First-principles data

An I atom (bonded to Ti, and to 2 Ni of the surface) of intact adsorbed TiI4 on bare (010) surface of NiSi (space group Pnma, b < a and b < c) (0.89 nm⁻² coverage) was studied in r2SCAN+rVV10 (remark: the thin slab distorts; the surface is metastable, as it has a lower form; partly dissociated, with a bond stretched by over 18%; at best metastable, as a reacted form is lower), where its bond length d(I-Ti) equals 3.12 Å, its min. I-Ni bond length (to surface) equals 2.66 Å, its d_max(I–Ni) to the surface equals 2.70 Å and its z − z(top heavy atom of the adsorbate-free surface) equals 2.4 Å.